Simulation summary

## hexagonal SrVO3 [P63/mmc], double counting: following, bands: r2scan, kelvin: 600
r²SCAN+DMFT at 600 K, paramagnetic results
band gap of the paramagnetic state from DMFT: 0.0 eV

## Mn2CrSbS6 [C2/c]
r²SCAN+rVV10 results
remark: the magnetic order is undecided
net spin moment: 0.70 μB/atom

## rhombohedral VSiSe3 [R-3], double counting: following, bands: r2scan, kelvin: 600
r²SCAN+DMFT at 600 K results
fraction of states at the poorer edge of the gap from a single magnetic species in dynamical mean-field theory: 72 %

## monoclinic Y2BiO5 [P21/c], no spin
r²SCAN+rVV10 results
E_f: -2.90 eV per atom

## trigonal Mn2Co3Ir [P3m1]
DFT-r2SCAN results
largest atomic magnetic moment: 3.60 μ_B
magnetization: 0.84 T
abs((N_↑ − N_↓)/(N_↑ + N_↓)) at E_F: 36 %
magnetic energy difference ΔE = E_other − E_FM (lowest-energy other order): -14 meV per magnetic atom

## orthorhombic DyCoGe [Pnma]
DFT-r2SCAN results
volume: 17.6 Å³ per atom

## (10-16) hexagonal Ti2MnSb3 surface [P63/mmc]
DFT-r2SCAN results
γ_surf: 0.99 J/m2

## rhombohedral K3Ag3As2 [R-3m]
r²SCAN+rVV10 results
shear modulus: 14 GPa
E-modulus: 35 GPa

## monoclinic V2O5 [C2]
r²SCAN+rVV10 results
E_f: -2.17 eV per atom
observed: V2O5 (Pmmn): formation enthalpy -373 kcal/mol (298 K)

## orthorhombic Cd2SeI2 [Cmc21]
r²SCAN+D4 results
net spin moment: 0.00 μB/atom

## tetragonal LiMgNiMoO4 [I-4m2]
r²SCAN+U results
shear modulus: 104 GPa
E-modulus: 260 GPa

## orthorhombic GaTiAsO6 [Pna21]
r²SCAN+rVV10 results
ρ: 5.51 g/cm3
E_compound − E_competing phases: 18 meV/atom
cohesive energy: 5.37 eV per atom